[LDA] L21 MnFe2Si (remark: without LO-TO splitting): top optical phonon = 356 cm-1
[SG4] SnPtO4 in I41md, no. 109: calculated band gap = 0.73 eV
[DD-r2SCANH] YGaAl2N4 in Pmm2, +3.6% uniaxial strain along [010], other dimensions held: calculated band gap = 3.70 eV
[r2SCAN-L] Pt3Mg in Cmmm, no. 65: density of states within about 0.2 eV of the Fermi level = 0.729 states/eV per atom, mean Fermi velocity = 4.938 10⁵ m/s
[PBEsol] Sr4PbSe5 in I4/m: volume = 29.5 Å³/atom
[r²SCAN] tetrapalladium sulfide in P-421c, no. 114, uniaxial strain ∥ [110]: -1%: volume = 14.9 Å³/atom
[PET-MAD-S 1.6 (machine-learned potential)] SrCu2Sn2 in C2/m, no. 12, uniaxial strain ∥ [001]: -1%: lowest optical phonon at the zone centre (negative if imaginary) = 73.84 cm⁻¹
[HSE06] Ti4TaV3Mn2 in Amm2, no. 38: volume = 14.5 Å³/atom
[MACE-MPA-0 (machine-learned potential)] Mg2Mn2Ti in I4/mmm, no. 139: elastic constant C44 = 49.66 GPa, Poisson's ratio (Hill average) = 0.183, longitudinal speed of sound in a polycrystal = 5.178 km/s, transverse speed of sound in a polycrystal = 3.227 km/s, elastic Debye temperature = 411.3 K
[PET-OMat-S (machine-learned potential)] La3Zn2 in Immm, no. 71: volume = 28.5 Å³/atom
[PBEsol] Zr3C2 in P-3m1, no. 164: bulk modulus = 150 GPa
[OFR2] SrZrSeO6 in P312, no. 149: volume = 13.9 Å³/atom
[PBEsol] SrPtGe3 in I4mm, no. 107 (remark: without LO-TO splitting): top optical phonon = 231 cm-1
[LDA] WCo in Pmma, no. 51: density of states within about 0.2 eV of the Fermi level = 0.832 states/eV per atom, mean Fermi velocity = 3.907 10⁵ m/s
[SG4] BaCa5Sr3Mg3 in Cmm2: energy of formation = -0.02 eV/atom
[PBEsol] TiSn2 in I4/mcm, no. 140: density of states within about 0.4 eV of the Fermi level = 0.794 states/eV per atom, highest zone-centre vibration of the computed cell = 278.1 cm⁻¹